First-principles data

zinc-blende GaAs in F-43m, Os on Ga's site, charge 0, spin 1/2, about C3v symmetry, nucleus: Os with 4 As at 2.38 to 2.40 Å, part of the defect and with the most spin
functional: HSE06
remark: transition-metal guests' couplings missed their lab check; sensitive to the k-mesh; much of the isotropic part may be the PAW potential's error; the PAW potential made test molecules' isotropic parts too large; the orbital term is left out, and may be large; the isotropic part lacks core polarization; in a test radical the isotropic part was over 25% off the all-electron value
isotropic hyperfine parameter a of ¹⁸⁹Os: -95.7 MHz